oxygen vacancy with 2 incorporated hydrogen atoms near the interface of monoclinic HfO2(001) on amorphous SiO2, m-HfO2 side of interface 1, defect-interface separation 0.2 Å | hybrid DFT (HSE06) (remark: one site in one model; includes a wider rearrangement of the stack; not checked against measurements) | binding energy (positive if bound) relative to 2 free H atoms (charge +1 before and after) 5.30 eV
V_O–2H complex near the interface of a-Al2O3 on a-SiO2, 2.6 Å into the a-Al2O3 from interface 1 | HISS (remark: one site in one model; not checked against measurements) | binding energy (positive if bound) relative to 2 free H atoms (charge 0 before and after) 6.18 eV | binding energy (positive if bound) relative to 2 free H atoms (Fermi level at the CBM of amorphous Al2O3) 5.83 eV